C4H10N4O6 in P21/c was studied in hybrid DFT (HSE06), where its computed Eg^dir equals 4.91 eV and its computed Eg^SOC equals 4.91 eV.
Within hybrid DFT (HSE06), Lu1 O3 Pr1 in Pnma (remark: 4f levels left out) is found to have a computed Eg^dir of 6.17 eV.
Within hybrid DFT (HSE06), Cl6 Hg3 Pu1 S2 in C2/m is found to have a computed Eg^dir of 2.09 eV.
Within r2SCAN+rVV10, Sc1 Se6 Tl3 U2 in C2/m is found to have a computed Eg^dir of 0.59 eV and a computed Eg^SOC of 0.46 eV.
La3 O7 Sb1 in Cmcm was studied in GW (G₀W₀@r2SCAN), where its computed Eg^dir equals 5.50 eV, its QP weight at the VBM equals 0.77, its Z factor at the conduction band edge equals 0.82, its computed Eg^SOC equals 5.13 eV and its computed Eg^dir (with SOC) equals 5.49 eV.
C₅H₁₂MgN₂O₉ in P1̄ was studied in hybrid DFT (HSE06), where its computed Eg^dir equals 3.80 eV and its computed Eg^SOC equals 3.79 eV.
Within hybrid DFT (HSE06), Hf2 N2 O1 in P2/c is found to have a computed Eg^dir of 3.23 eV, a computed Eg^SOC of 3.20 eV and a computed Eg^dir (with SOC) of 3.24 eV.
Within hybrid DFT (HSE06), KCoTiO4 in I-4 is found to have a computed Eg^dir of 2.86 eV.
Within hybrid DFT (HSE06), Cl6 K2 Rb3 Tl1 in C2/m is found to have a computed Eg^dir of 5.20 eV, a computed Eg^SOC of 4.90 eV and a computed Eg^dir (with SOC) of 4.92 eV.
NaTlReF6 in P-31c was studied in hybrid DFT (HSE06), where its computed Eg^dir equals 4.16 eV.
Within DFT (r2SCAN), B1 F4 Hg1 Na1 in C2/m is found to have a computed Eg^dir of 2.77 eV and a computed Eg^SOC of 2.53 eV.
B2 S4 Sn1 in Cccm was studied in hybrid DFT (HSE06), where its computed Eg^dir equals 2.49 eV, its computed Eg^SOC equals 2.32 eV and its computed Eg^dir (with SOC) equals 2.45 eV.